DFT results

| Crystal | Symmetry | Case | Theory | Result |
|---|---|---|---|---|
| tetragonal ZrOS | P4/nmm | - | PET-OMat-S (machine-learned potential) | elastic constant C44 82.21 GPa; Poisson's ratio (Hill average) 0.288; longitudinal speed of sound in a polycrystal 6.957 km/s; transverse speed of sound in a polycrystal 3.794 km/s; elastic Debye temperature 523.4 K |
| Ta₅Pd | P4/mmm, no. 123 | - | EAM (force field) | elastic constant C44 82.81 GPa; Poisson's ratio (Hill average) 0.353; longitudinal speed of sound in a polycrystal 4.165 km/s; transverse speed of sound in a polycrystal 1.984 km/s; elastic Debye temperature 254.0 K |
| ZrAu₅Ag₂ | I4/mmm, no. 139 | - | EAM (force field) | elastic constant C44 42.92 GPa; Poisson's ratio (Hill average) 0.415; longitudinal speed of sound in a polycrystal 3.211 km/s; transverse speed of sound in a polycrystal 1.222 km/s; elastic Debye temperature 157.4 K |
| W₂CoNi₂Si₄ | P3m1, no. 156 | - | PET-OMat-S (machine-learned potential) | elastic constant C44 87.27 GPa; Poisson's ratio (Hill average) 0.366; longitudinal speed of sound in a polycrystal 5.356 km/s; transverse speed of sound in a polycrystal 2.460 km/s; elastic Debye temperature 341.1 K |
| Ni₃Au | P6₃/mmc, no. 194 | - | MACE-MPA-0 (machine-learned potential) | elastic constant C44 50.83 GPa; Poisson's ratio (Hill average) 0.346; longitudinal speed of sound in a polycrystal 4.425 km/s; transverse speed of sound in a polycrystal 2.146 km/s; elastic Debye temperature 307.6 K |
| Fe₂Ni₉Pb | P4/mmm, no. 123 | constrained to the Fe₂Ni₉Ge lattice | MACE-MPA-0 (machine-learned potential) | elastic constant C44 124.8 GPa; Poisson's ratio (Hill average) 0.327; longitudinal speed of sound in a polycrystal 6.148 km/s; transverse speed of sound in a polycrystal 3.115 km/s; elastic Debye temperature 463.9 K |
| SiGe | P3m1, no. 156 | - | GFN1-xTB (tight binding) | elastic constant C44 31.34 GPa; Poisson's ratio (Hill average) 0.286; Vickers hardness (empirical estimate) 5.741 GPa; longitudinal speed of sound in a polycrystal 5.928 km/s; transverse speed of sound in a polycrystal 3.245 km/s; elastic Debye temperature 377.9 K |